DFT results

HSE06 on r2SCAN geometries gives a hydroxyl's H at interstitial H (charge -1; with two electrons trapped on metals) in amorphous 3:1:2 indium-gallium-zinc oxide (remark: such values missed their lab check, which had only other elements; a learned potential made the glass; most sites may ionize in a larger cell; some sites aren't minima in HSE06; some sites include a lasting rearrangement of the glass; most sites are probably less stable than at charge +1) a size of the quadrupole coupling C_Q of ²H (mean over the 3 sites where its O is bonded to 1 In, 1 Ga and 1 Zn) of 0.237 MHz and a ²H C_Q magnitude (mean of the 3 sites on O bonded to 1 In and 2 Zn) of 0.253 MHz.
HSE06 ΔSCF on r2SCAN+rVV10 geometries predicts that a surface Zr atom (bonded to 6 O, and to Cl of the adsorbate; 1.7 Å below the adsorbate-free surface's top heavy atom; one of 2 alike) beside intact adsorbed SiCl4 on hydroxylated monoclinic ZrO2(-111), with 4.5 bridging OH per nm² (coverage 0.75 per nm²) (remark: its lab check passed, but had no case like this; partly dissociated, with a bond stretched by over 18%; its calibration, in a metal, may not carry over; a bond of the surface opens; less sure for a transition metal in a compound) has a Zr 3d5/2 binding energy (referenced to the vacuum level of the adsorbate-free surface, calibrated to one measured line) of 186.32 eV.
rev-vdW-DF2 predicts that the band of the Mo-Cl stretch of Cl bonded to Mo (one mode per cell) at the reacting site after the step O-H* + (O)2MoCl3* → (O)3MoCl2* + HCl (earlier: MoCl5 binds at O-H and loses Cl as HCl, then the grafted group loses Cl as HCl to another O-H) on amorphous SiO2 with 4.1 OH per nm² (1.5 nm² cell) (remark: one small patch, and a learned potential made the glass; the product may have lower forms) has a mean bond length ⟨r⟩ of the stretching bonds of 2.248 Å.
HSE06 on r2SCAN geometries predicts that an O atom (bonded to 2 In and 2 Ga at 2.06 to 2.23 Å) in amorphous oxide of In and Ga in the atomic ratio 1:2 (quenched, defect-free, sample ID 5) (remark: such values missed their lab check; a learned potential made the glass) has a ¹⁷O C_Q of 2.54 MHz.